PET-MAD-S 1.6+D3(BJ) (machine-learned potential) predicts that In2AlAs2Sb (P3m1, #156) has an elastic stiffness coefficient c44 of 24.23 GPa, a Poisson's ratio (Voigt–Reuss–Hill average) of 0.301 and an estimated Vickers hardness (empirical correlation) of 3.950 GPa. PBE+D3(BJ) predicts that Ge_As (6-fold site) in As2S3 (C2/m, #12) (sublattice concentration 1/12) (remark: doubtful: the moment doesn't fit the electron count, so bands are partly filled on this k-mesh) has a total magnetic moment per cell of 0.667 μB and a largest atomic spin magnetic moment of 0.091 μB. DFT (PBE) gives Mg2Zn2SiGeO8 (Imm2, #44) a D_calc of 4.735 g/cm^3, a mean NN distance of 1.837 Å, a lattice constant a of 5.833 Å, a unit-cell parameter b of 5.913 Å, a c of 8.298 Å and an average distance between Si and its 4 nearest neighbours of 1.687 Å. DFT (PBE) predicts that Si2CGe (P3m1, #156) (remark: doubtful) has a mean density of states in a window of roughly ±0.4 eV centred on E_F of 0.136 states/eV per atom. HSE06@PBE gives ZrGeO4 (I41/a) a computed smallest valence-to-conduction band gap at the same k-point of 6.099 eV. DFT (LDA) predicts that a sheet of 2H-MoTe2 (P63/mmc) (1 layer) has an energy of cleavage of 0.25 J/m². PBE+D3 predicts that a two-dimensional (2D) nanosheet of Sn2S3Se (Cm, #8) (layer count 2) (remark: doubtful) has a m_e* of 0.36 m₀. hybrid DFT (HSE06) gives the Li2AgCl3(010) surface (Immm, #71) (10.5 Å thin film) a computed smallest valence-to-conduction band gap at the same k-point of 4.639 eV. DFT (PBEsol) gives N_O (next to 1 Ir) in KLaIrO4 (I4mm, #107) (25% N doping) a lattice constant a of 3.938 Å, a c of 12.50 Å, a ⟨d_NN⟩ at the dopant site of 1.930 Å and a relative change in volume per atom of 1.609 %. DFT (r2SCAN) predicts that Bi2O2Se (I4/mmm, #139) has a computed largest spacing between adjacent energy levels near the Fermi level of 0.754 eV and a computed energy gap between occupied and unoccupied states of 0.754 eV. DFT (r2SCAN) gives the (11-20) surface of Cd2AsCl (P3m1) (4.4 Å film) (remark: doubtful: it includes the strain energy of another functional's geometry) a γ_surf of 0.17 J/m². DFT (r2SCAN) predicts that SnSiO4 (Cmmm) has an atomic volume of 9.9 Å3/atom.